Computed values

Q: What does DFT-HSE06 give for a pair made of an As-on-Ga antisite and Ga-site Mg in ZB gallium monoarsenide (most stable configuration of each charge state)?
A: The ΔE_form at ε_vol = -1.5% (hydrostatic), q = -1, E_F at VBM is 119 meV, the ΔE_form at ε_vol = +1.5% (hydrostatic), q = -1, E_F at VBM is -118 meV, the strain-induced change in formation energy of the defect in charge state -1 with the Fermi level at the valence band maximum, most favourable orientation, (001) biaxial strain of -2% is 59 meV, the strain-induced change in formation energy of the defect in charge state -1 with the Fermi level at the valence band maximum, most favourable orientation, (001) biaxial strain of +2% is -351 meV, the formation energy at -1% strain under [110] uniaxial stress relative to the unstrained crystal, charge state -1, energetically most favourable orientation, Fermi level at the valence band maximum is -45 meV and the formation energy at +1% strain under [110] uniaxial stress relative to the unstrained crystal, charge state -1, energetically most favourable orientation, Fermi level at the valence band maximum is -111 meV.

Q: What does DFT-HSE06 give for a pair made of Sn-site Al and Sn-site Ta in cassiterite (tin(IV) oxide) (most stable configuration of each charge state) (remark: the supercell may bias an open shell's anisotropy; not checked against measurements)?
A: The ΔE_form at ε_vol = -1.5% (hydrostatic), q = +1, E_F at VBM is -175 meV, the ΔE_form at ε_vol = +1.5% (hydrostatic), q = +1, E_F at VBM is 163 meV, the formation energy at -2% (001) biaxial strain relative to the unstrained crystal, charge state +1, Fermi level at the valence band maximum is -212 meV, the formation energy at +2% (001) biaxial strain relative to the unstrained crystal, charge state +1, Fermi level at the valence band maximum is 145 meV, the ΔE^f (q = +1, E_F = E_v, σ ∥ [100], ε = -1%) is -22 meV and the ΔE^f (q = +1, E_F = E_v, σ ∥ [100], ε = +1%) is 17 meV.

Task: estimate the DFT-HSE06 result for a pair made of O-site F and Hf-site Sc in ferroelectric orthorhombic hafnium(IV) oxide (most stable configuration of each charge state) (remark: not checked against measurements).
Answer: formation energy relative to the unstrained crystal at -1.5% hydrostatic volume strain, defect charge 0 7 meV, formation energy relative to the unstrained crystal at +1.5% hydrostatic volume strain, defect charge 0 -11 meV, formation energy at -2% (001) biaxial strain relative to the unstrained crystal, q = 0 -31 meV, formation energy at +2% (001) biaxial strain relative to the unstrained crystal, q = 0 -4 meV, formation energy change ΔE_form of the defect in charge state 0 (uniaxial stress ∥ [100], -1% strain) -4 meV and formation energy change ΔE_form of the defect in charge state 0 (uniaxial stress ∥ [100], +1% strain) 2 meV

Task: estimate the DFT-HSE06 result for a pair made of Al-site Zn and an Al-site vacancy in α-aluminum(III) oxide (most stable configuration of each charge state) (remark: the pair may not be bound; the supercell may bias an open shell's anisotropy; not checked against measurements).
Answer: ΔE_form at ε_vol = -1.5% (hydrostatic), q = -3, E_F at VBM 285 meV, ΔE_form at ε_vol = +1.5% (hydrostatic), q = -3, E_F at VBM -299 meV, formation energy at -2% (001) biaxial strain relative to the unstrained crystal, charge state -3, Fermi level at the valence band maximum 192 meV, formation energy at +2% (001) biaxial strain relative to the unstrained crystal, charge state -3, Fermi level at the valence band maximum -992 meV, formation energy at -1% strain under [100] uniaxial stress relative to the unstrained crystal, charge state -3, energetically most favourable orientation, Fermi level at the valence band maximum 18 meV and formation energy at +1% strain under [100] uniaxial stress relative to the unstrained crystal, charge state -3, energetically most favourable orientation, Fermi level at the valence band maximum -184 meV

Task: estimate the DFT-HSE06 result for S on Si's site next to a vacancy of Si in diamond cubic Si [Fd-3m] (in its lowest form at each charge).
Answer: ΔE_form at ε_vol = -1.5% (hydrostatic), q = +1, E_F at VBM -156 meV, ΔE_form at ε_vol = +1.5% (hydrostatic), q = +1, E_F at VBM 128 meV, strain-induced change in formation energy of the defect in charge state +1 with the Fermi level at the valence band maximum, most favourable orientation, (001) biaxial strain of -2% -443 meV, strain-induced change in formation energy of the defect in charge state +1 with the Fermi level at the valence band maximum, most favourable orientation, (001) biaxial strain of +2% 236 meV, formation energy at -1% strain under [110] uniaxial stress relative to the unstrained crystal, charge state +1, energetically most favourable orientation, Fermi level at the valence band maximum -163 meV and formation energy at +1% strain under [110] uniaxial stress relative to the unstrained crystal, charge state +1, energetically most favourable orientation, Fermi level at the valence band maximum 15 meV

Task: estimate the DFT-HSE06 result for a pair made of In-site Ga and In-site Mo in bixbyite diindium trioxide [No. 206] (most stable configuration of each charge state) (remark: the supercell may bias an open shell's anisotropy; not checked against measurements).
Answer: ΔE_form at ε_vol = -1.5% (hydrostatic), q = +1, E_F at VBM -198 meV, ΔE_form at ε_vol = +1.5% (hydrostatic), q = +1, E_F at VBM 188 meV, strain-induced change in formation energy of the defect in charge state +1 with the Fermi level at the valence band maximum, most favourable orientation, (001) biaxial strain of -2% -253 meV, formation energy at -1% strain under [110] uniaxial stress relative to the unstrained crystal, charge state +1, energetically most favourable orientation, Fermi level at the valence band maximum -56 meV and formation energy at +1% strain under [110] uniaxial stress relative to the unstrained crystal, charge state +1, energetically most favourable orientation, Fermi level at the valence band maximum 32 meV

Q: What does DFT-HSE06 give for a pair made of Si-site Al and the F interstitial in 4H-carborundum (most stable configuration of each charge state) (remark: the pair may not be bound; not checked against measurements)?
A: The ΔE_form at ε_vol = -1.5% (hydrostatic), q = -2, E_F at VBM is 276 meV, the ΔE_form at ε_vol = +1.5% (hydrostatic), q = -2, E_F at VBM is -271 meV, the formation energy at -2% (001) biaxial strain relative to the unstrained crystal, charge state -2, Fermi level at the valence band maximum is 475 meV, the formation energy at +2% (001) biaxial strain relative to the unstrained crystal, charge state -2, Fermi level at the valence band maximum is -819 meV, the formation energy at -1% strain under [100] uniaxial stress relative to the unstrained crystal, charge state -2, energetically most favourable orientation, Fermi level at the valence band maximum is -13 meV and the formation energy at +1% strain under [100] uniaxial stress relative to the unstrained crystal, charge state -2, energetically most favourable orientation, Fermi level at the valence band maximum is -204 meV.

Q: What does DFT-HSE06 give for Y on Hf's site next to a vacancy of O in HfZrO4 [Pc] (an ordered alloy, in its lowest form at each charge) (remark: not checked against measurements)?
A: The ΔE_form at ε_vol = -1.5% (hydrostatic), q = +1, E_F at VBM is 106 meV, the ΔE_form at ε_vol = +1.5% (hydrostatic), q = +1, E_F at VBM is -111 meV, the formation energy at -2% (001) biaxial strain relative to the unstrained crystal, charge state +1, Fermi level at the valence band maximum is 88 meV, the formation energy at +2% (001) biaxial strain relative to the unstrained crystal, charge state +1, Fermi level at the valence band maximum is -133 meV, the ΔE^f (q = +1, E_F = E_v, σ ∥ [100], ε = -1%) is 28 meV and the ΔE^f (q = +1, E_F = E_v, σ ∥ [100], ε = +1%) is -35 meV.